{"formula": "amorphous SiO2 with 4.1 OH per 100 Å² of surface", "case": "tricarbonyl(trimethylenemethane)ruthenium adsorbed on a full inhibitor layer of butanoic acid (bound by nPrCOOH + OH* → C4H7O2* + H2O; 3.4 per nm²), less one molecule per cell,, 1.45 nm² periodic slab model", "xc": "optB88-vdW//r2SCAN+rVV10", "remark": "not checked against measurements; one patch of a glass that a learned potential made; the slab has a lower form", "E_ads of the molecule (negative = bound) [eV]": -0.80}
{"formula": "amorphous Si3N4 with 4.3×10¹⁴ cm⁻² NH2 and 4.3×10¹⁴ cm⁻² NH", "case": "MoO2Cl2 adsorbed on a full inhibitor layer of CF3COOH (bound by CF3COOH + NH2* → C2O2F3* + NH3; 3.4 per nm²), less one molecule per cell,, 1.16 nm² periodic slab model", "xc": "optB88-vdW//r2SCAN+rVV10", "remark": "not checked against measurements; one patch of a glass that a learned potential made; the slab has a lower form", "E_ads of the molecule (negative = bound) [eV]": -1.01}